Simulation summary

Si, Os interstitial defect (Os_i), charge 0, spin 1, about Td symmetry, nucleus: Si with 4 Si at 2.35 to 2.36 Å, 5.95 Å from the atom with the most spin, mean of 12 alike / PBEsol on HSE06 geometries (remark: the isotropic part lacks core polarization) / ²⁹Si Fermi contact term -4.78 MHz / ²⁹Si anisotropic hyperfine parameter b (with A∥ = a + 2b) -0.40 MHz